Computed values

LaIrAl6 (space group No. 123); DFT-HSE06; calculated bandgap energy: 0.00 eV